First-principles data

Crystal, Space group, Case, Functional, Result
Hf3ZrO8, P-4m2, +1% biaxial strain in the (100) plane, PBE, direction-averaged hole mass m_h (harmonic mean) 1.274 mₑ; strain energy E_s 1.516 meV per atom; average in-plane stress (tensile positive) 2.388 GPa
Co1 Fe1 Si4, R-3m, -, LAK, average DOS within approximately ±0.2 eV of the Fermi level 0.554 states/eV per atom